Computed values

bare Ru(0001), surface Ru atom (bonded to 9 Ru, and to N of the adsorbate; level with the adsorbate-free surface's top heavy atom) beside the adsorbed product of the step aniline → NHPh* + H* (aniline dissociates at a bond to H), coverage 0.99 per nm²
functional: r2SCAN ΔSCF on r2SCAN+rVV10 geometries
remark: its lab check passed, but had no case like this; the product may have lower forms
Ru 3d5/2 core-level binding energy relative to E_F (calibrated against one experimental peak): 279.87 eV
Ru 3d5/2 CLS relative to the substrate component: -0.12 eV
Ru 3d5/2 BE shift from the substrate line (initial-state part only): -0.07 eV
final-state relaxation term in BE(Ru 3d5/2) − BE(substrate Ru 3d5/2): -0.05 eV

polar o-Hf0.5Zr0.5O2 with 6.25% of the cations replaced by Sn, (001) film at 0% biaxial strain, one quasi-random Hf15Zr15Sn2O64 cell, single domain, axis 1 the long one and 3 along the polarization as counted from fluorite
functional: r2SCAN meta-GGA
remark: not checked against measurements
stiffness tensor element c44: 90 GPa
stiffness tensor element c55: 79 GPa
stiffness tensor element c66: 124 GPa

clean Cu(110), full inhibitor layer of butanethiol (bound by BuSH → C4H9S* + ½ H2), 1.08 nm² cell, 5.6 molecules per nm²
functional: r2SCAN+rVV10
remark: this method missed its lab check on layers' densities and losses
mean ΔE_rxn per molecule: -1.83 eV
reaction energy of putting back the most weakly held molecule: -1.85 eV

bare bixbyite-type In2O3(111), ligand transfer O* + Hhfac → O-H* + hfac*, which hands hfac to a top In atom (originally bonded to 5 O), 1.78 nm² cell
functional: ωB97M-V//r2SCAN+rVV10
remark: not checked against measurements
adsorption energy E_ads prior to reaction, with negative values for exothermic adsorption: -1.15 eV
ΔE from the separated reactants to the product: -2.32 eV
reaction energy (from the separated reactants to the product, in the surface's lowest form found): -2.54 eV